Calculated properties

Within HSE06 hybrid DFT, TlAlO₂ (Ima2, orthorhombic) (with the lattice vectors of TlGaO₂) is found to have an average nearest-neighbour interatomic distance of 2.033 Å and a mean Al-site bond distance (CN = 4) of 1.785 Å. Mo₄Ru₃Al (Pmmm, orthorhombic) was studied in DFT-LDA, where its density of states within about 0.2 eV of the Fermi energy equals 1.160 states/eV per atom.